Simulation summary

crystal	symmetry	case	theory	result
Ba2PCl	#166	O at the Cl position, dopant: O, 14.3%	r²SCAN	net spin moment of the cell 1 μB; largest spin moment on one atom 0.076 μB
P-gold(I) bromide	-	-	LDA	hole mass (harmonic mean over directions) 0.939 m_e